DFT results

Compound; Case; Method; Remark; Result
an O vacancy with added NH near the interface of amorphous Al2O3 on amorphous InGaZnO4; 1.5 Å into the amorphous InGaZnO4 from interface 1; hybrid DFT (HSE06); "one site in one model; a nearby site is lower; a lower state of another sort isn't counted; a lower structure may be missing; the passivant doesn't stay bonded at the defect; includes a wider rearrangement of the stack; not checked against measurements"; binding energy with respect to a gas-phase NH radical (positive when bound) for EF at the valence band edge of amorphous InGaZnO4 5.67 eV
V_O+NH near the interface of amorphous HfO2 on amorphous In2O3; at a depth of 0.6 Å in amorphous In2O3 from interface 1; HISS; "one site in one model; not checked against measurements"; "Eb (positive if bound) relative to an isolated NH radical at fixed charge +1 3.06 eV; Eb (positive if bound) relative to an isolated NH radical at fixed charge 0 4.15 eV; binding energy relative to an isolated NH radical (positive if bound) with the Fermi level at the conduction band minimum of amorphous In2O3 4.15 eV"
O vacancy–NH complex near the amorphous SiO2/amorphous InGaZnO4 interface (model 2); at a depth of 2.3 Å in amorphous InGaZnO4 from interface 1; hybrid DFT (HSE06); "one site in one model; the defect moves or rebonds away from this site; an unsure charge correction; a lower structure may be missing; the passivant doesn't stay bonded at the defect; includes a wider rearrangement of the stack; not checked against measurements"; "Eb (positive if bound) relative to an isolated NH radical at fixed charge +2 1.56 eV; binding energy with respect to a gas-phase NH radical (positive when bound) for EF at the valence band edge of amorphous InGaZnO4 4.15 eV; binding energy relative to an isolated NH radical (positive if bound) with the Fermi level at midgap of amorphous InGaZnO4 1.79 eV"